Computed values

[r²SCAN on HSE06 geometries] AlN (aluminum nitride), Sc-N pair (Sc_Al–N_i), charge +2, spin 1/2, about Cs symmetry, nucleus: N with 4 Al at 1.84 to 1.91 Å, 3.02 Å from the atom with the most spin, mean of 2 alike (remark: in a test radical the isotropic part was over 25% off the all-electron value): isotropic ¹⁴N hyperfine coupling a = 2.72 MHz, axial ¹⁴N hyperfine coupling b (A∥ = a + 2b) = 1.06 MHz
[DD-PBE0 on HSE06 geometries] GaN (gallium nitride), In-Li pair (In_Ga–Li_Ga), charge 0, spin 1, about C1 symmetry, nucleus: N with 3 Ga at 1.94 to 1.96 Å and 1 Li at 2.26 Å, with the most spin: isotropic ¹⁴N hyperfine coupling a = 11.4 MHz, axial ¹⁴N hyperfine coupling b (A∥ = a + 2b) = 16.5 MHz, quadrupole coupling eQVzz/h of ¹⁴N = 3.85 MHz, net spin on the atom (in its Voronoi cell) = 0.705 electrons
[DD-PBE0 on HSE06 geometries] h-BN in P63/mmc, no. 194, Mg-N pair (Mg_B–N_B), at the measured lattice, charge 0, spin 1/2, about C1 symmetry, nucleus: N with 1 N at 1.41 Å and 2 B at 1.46 to 1.54 Å, 1.41 Å from the atom with the most spin: isotropic ¹⁴N hyperfine coupling a = -0.40 MHz, axial ¹⁴N hyperfine coupling b (A∥ = a + 2b) = 4.13 MHz, quadrupole coupling eQVzz/h of ¹⁴N = 5.61 MHz, net spin on the atom (in its Voronoi cell) = 0.062 electrons
[HSE06] beta-Si3N4, B-Mg pair (B_Si–Mg_Si), charge 0, spin 1/2, about C1 symmetry, nucleus: N with 1 N at 1.44 Å and 3 Si at 1.88 to 2.03 Å, 1.44 Å from the atom with the most spin: isotropic ¹⁴N hyperfine coupling a = -2.76 MHz, axial ¹⁴N hyperfine coupling b (A∥ = a + 2b) = 3.35 MHz, quadrupole coupling eQVzz/h of ¹⁴N = 3.93 MHz, field-gradient asymmetry η = 0.27, net spin on the atom (in its Voronoi cell) = 0.051 electrons, net s spin on the atom (in its PAW sphere) = -0.001 electrons